DFT results

crystal, space group, system, method, remark, result
copper (Cu), R-3m, -, LDA, -, N(E) within ~0.2 eV of E_F 0.291 states/eV per atom; Fermi-surface average of v_F 10.37 10⁵ m/s; E − E_fcc 5.93 meV per atom
BaCa3Se4, P4/mmm, -, AM05, -, electron effective mass 0.38 m_e
CsAsN2, Fd-3m, -, TASK, doubtful, harmonic mean of the directional hole effective masses 0.981 m_e
ZnCaO2, P3121, -, MACE-MPA-0 (machine-learned potential), -, Voigt–Reuss–Hill shear modulus 22.10 GPa; Hill-averaged Young's modulus 61.61 GPa; elastic stiffness constant C11 137.8 GPa; elastic stiffness constant C12 107.3 GPa; elastic stiffness constant C13 63.81 GPa; elastic stiffness constant C33 135.7 GPa
AlWTaTi, P4mm, -, PET-OMat-S (machine-learned potential), -, bulk modulus 166 GPa
NaCaCdInBr6, R3, -, GGA-PBEsol, -, harmonic mean of the directional hole effective masses 3.504 m_e; Voigt–Reuss–Hill shear modulus 7.31 GPa; Hill-averaged Young's modulus 19.99 GPa; elastic stiffness constant C11 36.32 GPa; elastic stiffness constant C12 22.99 GPa; elastic stiffness constant C13 20.12 GPa
Ba4SeS2Te, Pmmm, -, r²SCAN, -, min. optical phonon freq. at Γ (imag. as negative) 41.78 1/cm
MgHfIrIn, F-43m, -, r²SCAN, -, V/N 18 A^3/atom
Sn3MoS6Se2, C2/m, -, GGA-PBEsol, -, formation energy -0.4 eV/atom
Sc4Pb3O9, R-3, -, HSE, -, "calculated direct gap E_g,dir 3.384 eV"
Al6PAs5, P-4m2, at 3 GPa, r²SCAN, -, lattice parameter a 3.944 Å; unit-cell parameter c 16.72 Å; density ρ 3.624 g/cm³; mean nearest-neighbour distance 2.410 Å; smallest first-neighbour distance of arsenic 2.423 Å; maximum first-shell As–neighbour separation r_max 2.424 Å
VNb4C2N3, P-6m2, -, r²SCAN+SOC, -, formation energy -0.9 eV/atom
GaAl4As3P2, R3m, -, r²SCAN, without LO-TO splitting, ω_max(Γ) 456 1/cm
ZnAuLu2, Pm, -, r²SCAN, -, calculated VBM–CBM gap 0.0 eV
AlInMgO4, R3m, +3% uniaxial strain along [0001], HSE, -, calculated VBM–CBM gap 4.2 eV
MgNiO2, I41/amd, "+2% biaxial strain in the (001) plane, other dimensions held", GGA-PBEsol, not the ground state, magnetic moment 0.5 μ_B/atom